## rutile (titanium dioxide), Tc at the Ti position (Tc_{Ti}), charge -2, spin 3/2, about Cs symmetry, nucleus: Ti with 6 O at 2.00 to 2.03 Å, 3.58 Å from the atom with the most spin
r²SCAN on HSE06 geometries results
remark: hardly checked against measurements for such a metal; this charge is never the stable one; the orbital term is left out, and may be large; in a test radical the isotropic part was over 25% off the all-electron value
A_dip(⁴⁷Ti) (A∥ = A_iso + 2A_dip): 2.76 MHz